{"formula": "Ba2LaTaO6(010)", "sg": "C2/m", "case": "6.0 Å thin film", "xc": "PBEsol", "ionization energy [eV]": 4.58}
{"formula": "alpha-BaSnP2O8", "case": "V_O^0 (site 2 of 3), 36-site supercell", "xc": "r2SCAN", "mean outward shift of the defect site's first shell of neighbours [Å]": -0.259, "largest shift of a host atom [Å]": 0.311}